At the RPBE//rev-vdW-DF2 level, NH3(ads) → NH2(ads) + H(ads) on Mo(110) at a PhEt precoverage of 1.1 nm⁻² (1.75 nm² cell, PhEt: ethylbenzene) (remark: the clean surface's cell may differ in width) shows a change in apparent activation energy relative to the clean surface, both measured from the gas phase of 0.09 eV.
According to RPBE//rev-vdW-DF2, HF(ads) → F(ads) + H(ads) on Ru(0001) with 9.8 F atoms per nm² preadsorbed (1.02 nm² surface supercell) (remark: the barrier may be too high, as the path starts above the reactants' lowest state; the layer rearranges into a higher form than its reference, and a lower one may exist; it binds differently on the clean surface) has a change in apparent activation energy relative to the clean surface, both measured from the gas phase of 0.89 eV.